DFT results

| crystal | symmetry | system | method | remark | result |
|---|---|---|---|---|---|
| CH3C(CH3)NCCH2* → CH3CCH3* + CH2CN* on the Al/Cu-terminated η2-CuAl(001) surface, indexed with b < c < a | - | - | RPBE//rev-vdW-DF2 | not checked against measurements | reaction energy with each species adsorbed separately -0.30 eV |
| fluorine loss from adsorbed SiCl3F (SiCl3F* → SiCl3* + F*) on the Si/Ti-terminated C54-TiSi2(131) slab with bulk axes a < b < c | - | - | RPBE//rev-vdW-DF2 | not checked against measurements | reaction energy with each species adsorbed separately -1.89 eV |
| amorphous In-Ga oxide (In:Ga = 3:1) | - | In atom (with a share of the trapped electrons; neighbours O at 2.12, 2.26, 2.41, 2.46 and 2.53 Å; nearest metal Ga at 3.24 Å; 1.85 Å from the defect) at an O vacancy (charge 0; the missing O was bonded to 2 In and 1 Ga; nearest metals In at 1.9 Å, In at 2.1 Å, Ga at 2.1 Å, In at 3.4 Å and In at 3.5 Å) | HSE06 ΔSCF on r2SCAN geometries | not checked against measurements; a learned potential made the glass; it may ionize in a larger cell | In 3d core-level shift (CLS) from the mean In binding energy in the pristine film -0.54 eV |
| ordered Hf0.5Zr0.5O2 | No. 7 | C(O)–La(Hf), polar orthorhombic phase, Hf and Zr in alternate (001) planes, charge 0, spin 1/2, on the O site with 2 Hf and 2 Zr at a mean 2.19 Å, about C1 symmetry, nucleus: Zr with 7 O at 2.00 to 2.58 Å and 1 C at 2.15 Å, 2.15 Å from the atom with the most spin | PBEsol on HSE06 geometries | this charge is never the stable one; the sign means little, as η is near 1 | e²qQ/h (⁹¹Zr) -38.1 MHz |